DFT results

initially clean rutile SnO2(110) with 2.3 adsorbed HCl molecules per nm², 1.29 nm^2 surface supercell by r2SCAN+rVV10 (remark: from a provisional projection; sensitive to the slab's thickness) -> initial-state average ICOHP of the back bonds to Sn left unbroken, for surface O that gains 1 added H neighbours -6.07 eV, mean ICOHP of the intact O–Sn back bonds after modification, for surface O bonded to 1 added H -4.21 eV